Simulation summary

Formula	Space group	Case	Method	Single-mode anharmonic fundamental ν01 [cm^-1]	ν_anh(0→2) [cm^-1]	Anharmonic fundamental frequency with both H atoms replaced by D [cm^-1]	Hydrogen-to-deuterium ratio of anharmonic vibrational wavenumbers	Percentage change in wavenumber from harmonic to anharmonic [%]
4H-carborundum	P6_3mc, hexagonal	H–H complex (H_i–H_i), 4H polytype, charge 0, C3v symmetry, local vibrational mode: the highest of 3, mainly a stretch of H-H	r2SCAN	3807	7339	2751	1.384	-6.7